{"compound": "LaZnGa2", "space_group": "Cmcm", "method": "r2SCAN meta-GGA", "imaginary part of the interband dielectric function at 0.5 eV": 45, "imaginary part of the interband dielectric function at 0.75 eV": 36, "imaginary part of the interband dielectric function at 1 eV": 39, "imaginary part of the interband dielectric function at 1.25 eV": 32, "imaginary part of the interband dielectric function at 1.5 eV": 34, "imaginary part of the interband dielectric function at 2 eV": 29}